First-principles data

## ScCoGa3 (Pm-3m)
PBEsol+DMFT results
largest long-lived d-shell local moment in the paramagnetic state: 0.203 Bohr magnetons
largest instantaneous d-electron local moment: 1.409 Bohr magnetons

## Mg3TiCo4 (P4/mmm)
MACE-MPA-0 (machine-learned potential) results
volume per atom: 13.6 Å³ per atom

## Pb3TeO4I2 (Amm2)
HISS+SOC results
remark: doubtful
directional harmonic mean hole mass ⟨1/mh*⟩⁻¹: 0.819 mₑ

## HfZrGe2O8 (Pm)
DFT-r2SCAN results
length of lattice vector a: 4.603 angstrom
b: 3.082 angstrom
c lattice constant: 9.301 angstrom

## Sn2S3Se (Cm), sheet, 1 layer
rev-vdW-DF2 results
E_f: -0.39 eV atom⁻¹

## Zr3PdZn8 (Cm), neutral Zn vacancy (V(Zn)) (site 1 of 4), 36-atom cell, chemical potentials of the pure elements
PET-OMAD-S (machine-learned potential) results
E_f: 0.93 eV

## YNi2Ga (P63/mmc)
DFT-HSE06 results
electronic density of states near the Fermi level (within about 0.4 eV): 0.444 states/eV per atom

## Lu2C3N6 (R32)
DFT-r2SCAN results
bulk elastic modulus: 89 GPa

## CoPt3Se6 (R-3)
DFT-r2SCAN results
computed E_gap: 0.00 eV

## (110)-oriented MoMnIrSi surface (F-43m), 4.2 Å thick
PBEsol+DMFT results
largest long-lived d-shell local moment in the paramagnetic state: 3.542 Bohr magnetons
largest instantaneous d-electron local moment: 3.713 Bohr magnetons

## TiGaF5 (C2/c), Cl at the F position (Cl(F)) (site 3 of 3), on 1 of 20 sublattice sites
DFT-PBEsol results
length of lattice vector a: 9.184 angstrom
b: 7.521 angstrom
c lattice constant: 7.485 angstrom
mean nearest-neighbor distance dNN of the dopant site: 2.385 angstrom
per-atom volume change ΔV/V0: 5.226 %

## ThNI, Br at the I position (Br(I)) in a sheet, 12.5% Br doping
PBEsol+D3(BJ)+SOC results
ionization energy: 5.65 eV